DFT results

compound & case & method & remark & result \\
\hline
wurtzite AlN co-doped with Zn (8.33% of cation sites) and Hf (8.33% of cation sites) & 0 GPa, Al40Zn4Hf4N48 quasirandom supercell, single configuration & PBEsol & not checked against measurements & lattice constant a 3.169 Å; lattice constant c 5.012 Å \\
aqueous oxidation of the Si-H bond of Si(NH2)3-H (a cluster model of hydrogen-rich nitride or polysilazane) by HO2⁻ & with 3 extra water molecules treated explicitly, 1 mol L⁻¹ etchant, oxidation via a multistep mechanism & LC-ωPBE-D3(BJ)/SMD//B3LYP-D4 & this method missed its lab check & Gibbs energy barrier at 25 °C (largest rise from the reactants or any minimum reached first) 89.1 kJ/mol; log10 of the Eyring rate per bond in s⁻¹ (25 °C, 1 mol/L of etchant) -2.8 \\
clean Ge(001)-2×1 & reaction PH3(g) → PH2* + H* (dissociative adsorption) at the two atoms of one dimer (bare Ge and bare Ge), 2.56 nm² cell & rev-vdW-DF2//r2SCAN+rVV10 & r2SCAN+rVV10 missed its lab check on barriers & activation barrier (from the adsorbed state) 0.88 eV; transition-state energy (relative to the separated reactants) 0.06 eV; reverse barrier 1.26 eV \\
aqueous Ge–Si hydrolysis (cluster: Ge(SiH3)(OH)2-SiH3, model for: SiGe, reagent: H2O, assisting species: NH3) & 3 additional explicit H₂O, etchant at 1 mol L⁻¹, associative reaction path & ωB97M-V/SMD//B3LYP-D4 & this method missed its lab check; ωB97M-V's barriers for Ge and SiGe are far above those from measured etch rates & gas-phase electronic part of the Gibbs energy barrier at 25 °C 71.0 kJ/mol; continuum solvation part of the Gibbs energy barrier at 25 °C -15.2 kJ/mol; zero-point part of the Gibbs energy barrier at 25 °C -2.5 kJ/mol; thermal enthalpy part of the Gibbs energy barrier at 25 °C -2.9 kJ/mol; entropic (-TΔS) part of the Gibbs energy barrier at 25 °C 61.0 kJ/mol \\